First-principles data

crystal & symmetry & case & method & remark & result \\
\hline
hexagonal CoMn & P6̄m2 & uniaxial strain ∥ [0001]: +1.5% & PBEsol & - & wavenumber of the lowest-lying optical phonon at the Brillouin zone centre (negative if imaginary) 215.7 cm⁻¹ \\
Mg3ZnO4 & Pm-3m & -0.8% biaxial strain in the (001) plane & PBE & - & wavenumber of the lowest-lying optical phonon at the Brillouin zone centre (negative if imaginary) 173.2 cm⁻¹; ε_∞ (isotropic average) 3.704 \\
3R-molybdenum disulphide & R3m & +0.75% (0001) biaxial strain & GFN1-xTB (tight binding) & doubtful: it relaxed to a cell whose proportions differ from the given one's by over 8% & wavenumber of the lowest-lying optical phonon at the Brillouin zone centre (negative if imaginary) 236.4 cm⁻¹ \\
orthorhombic Ge₅S₃Se₂ & Imm2 & - & MACE-MPA-0 (machine-learned potential) & - & wavenumber of the lowest-lying optical phonon at the Brillouin zone centre (negative if imaginary) -43.14 cm⁻¹ \\
orthorhombic AsB₄P₂Sb & Pmm2 & uniaxial strain ∥ [001]: +2% & MACE-MPA-0 (machine-learned potential) & - & wavenumber of the lowest-lying optical phonon at the Brillouin zone centre (negative if imaginary) 104.6 cm⁻¹ \\
tetragonal platinum monosulfide & P4₂/mmc & -3% (100) biaxial strain & PBEsol & - & wavenumber of the lowest-lying optical phonon at the Brillouin zone centre (negative if imaginary) 107.0 cm⁻¹ \\
InAl4P5 & R3m & - & PBEsol & - & wavenumber of the lowest-lying optical phonon at the Brillouin zone centre (negative if imaginary) 52.04 cm⁻¹; ε_∞ (isotropic average) 8.751; n_avg (long-wavelength limit, mean over directions) 2.958 \\
orthorhombic Al₄Cu & Ccce & - & PBEsol & - & wavenumber of the lowest-lying optical phonon at the Brillouin zone centre (negative if imaginary) 63.46 cm⁻¹ \\
cubic Ru₃Ta & Pm3̄m & - & PET-OMat-S (machine-learned potential) & - & wavenumber of the lowest-lying optical phonon at the Brillouin zone centre (negative if imaginary) 104.7 cm⁻¹ \\
monoclinic HfO₉Pb₃Ti₂ & Pm & - & MACE-MPA-0 (machine-learned potential) & - & wavenumber of the lowest-lying optical phonon at the Brillouin zone centre (negative if imaginary) 36.45 cm⁻¹ \\
orthorhombic CCsN & Amm2 & - & r2SCAN & - & wavenumber of the lowest-lying optical phonon at the Brillouin zone centre (negative if imaginary) 42.94 cm⁻¹ \\
trigonal I₂KTl & P3̄m1 & - & PBE & - & wavenumber of the lowest-lying optical phonon at the Brillouin zone centre (negative if imaginary) 30.06 cm⁻¹; ε_∞ (isotropic average) 3.807; n_avg (long-wavelength limit, mean over directions) 1.951 \\
Cd4TeS3 & P-43m & - & r2SCAN & - & wavenumber of the lowest-lying optical phonon at the Brillouin zone centre (negative if imaginary) 46.22 cm⁻¹ \\
rhombohedral B₂NP & R3m & +1% (0001) biaxial strain & LDA & - & wavenumber of the lowest-lying optical phonon at the Brillouin zone centre (negative if imaginary) 291.2 cm⁻¹ \\
cubic BrLi₄N & P4̄3m & - & PET-OMat-S (machine-learned potential) & - & wavenumber of the lowest-lying optical phonon at the Brillouin zone centre (negative if imaginary) 117.3 cm⁻¹ \\
trigonal BrHg₂Sb & P3m1 & - & MACE-MPA-0 (machine-learned potential) & - & wavenumber of the lowest-lying optical phonon at the Brillouin zone centre (negative if imaginary) 23.60 cm⁻¹ \\